We ran r²SCAN on CuNi$_{3}$La$_{3}$ (#63) and found that its ⟨q$_{Bader}$⟩(La) is 1.11 e, its ⟨q$_{Bader}$⟩(Ni) is -0.92 e and its ⟨q$_{Bader}$⟩(Cu) is -0.56 e.
When Rh$_{2}$RuNiLa$_{8}$ (#10) is calculated with r²SCAN, the ⟨q$_{Bader}$⟩(La) is 0.98 e, the ⟨q$_{Bader}$⟩(Ni) is -1.75 e, the ⟨q$_{Bader}$⟩(Ru) is -2.09 e and the ⟨q$_{Bader}$⟩(Rh) is -2.01 e.
When Cs3Pb2F7 (I4/mmm) is calculated with r²SCAN, the ⟨q$_{Bader}$⟩(Cs) is 0.91 e, the ⟨q$_{Bader}$⟩(Pb) is 1.57 e and the ⟨q$_{Bader}$⟩(F) is -0.84 e.
When SrMg3Ga2 (C2/m) is calculated with r²SCAN, the ⟨q$_{Bader}$⟩(Sr) is 1.36 e, the ⟨q$_{Bader}$⟩(Mg) is 1.30 e and the ⟨q$_{Bader}$⟩(Ga) is -2.63 e.
When Al$_{6}$PtRu$_{5}$ (#71) is calculated with r²SCAN, the ⟨q$_{Bader}$⟩(Ru) is -2.08 e, the ⟨q$_{Bader}$⟩(Pt) is -2.22 e and the ⟨q$_{Bader}$⟩(Al) is 2.10 e.
When La$_{8}$P$_{3}$OS$_{4}$ (#166) is calculated with r2SCAN+rVV10, the ⟨q$_{Bader}$⟩(La) is 1.62 e, the ⟨q$_{Bader}$⟩(P) is -1.84 e, the ⟨q$_{Bader}$⟩(O) is -1.48 e and the ⟨q$_{Bader}$⟩(S) is -1.49 e.
When C$_{26}$H$_{16}$F$_{8}$P$_{2}$ (#2) is calculated with r2SCAN+rVV10, the ⟨q$_{Bader}$⟩(C) is 0.03 e, the ⟨q$_{Bader}$⟩(H) is 0.08 e, the ⟨q$_{Bader}$⟩(P) is 1.72 e and the ⟨q$_{Bader}$⟩(F) is -0.69 e.
We ran r²SCAN on Ru$_{6}$NiTa$_{5}$ (#71) and found that its ⟨q$_{Bader}$⟩(Ta) is 1.32 e, its ⟨q$_{Bader}$⟩(Ni) is -0.19 e and its ⟨q$_{Bader}$⟩(Ru) is -1.07 e.
We ran r²SCAN on PdSc$_{2}$Ge$_{2}$ (#12) and found that its ⟨q$_{Bader}$⟩(Sc) is 1.54 e, its ⟨q$_{Bader}$⟩(Pd) is -0.98 e and its ⟨q$_{Bader}$⟩(Ge) is -1.05 e.
We ran r²SCAN on Pt$_{6}$MgSc$_{5}$ (#71) and found that its ⟨q$_{Bader}$⟩(Sc) is 1.69 e, its ⟨q$_{Bader}$⟩(Mg) is 1.61 e and its ⟨q$_{Bader}$⟩(Pt) is -1.67 e.
When SnVF4 (Cmmm) is calculated with r2SCAN+U, the ⟨q$_{Bader}$⟩(Sn) is 1.67 e, the ⟨q$_{Bader}$⟩(V) is 1.63 e and the ⟨q$_{Bader}$⟩(F) is -0.82 e.
When C14H10N2Se (C2/c) is calculated with r2SCAN+rVV10, the ⟨q$_{Bader}$⟩(C) is 0.03 e, the ⟨q$_{Bader}$⟩(H) is 0.06 e, the ⟨q$_{Bader}$⟩(N) is -0.74 e and the ⟨q$_{Bader}$⟩(Se) is 0.48 e.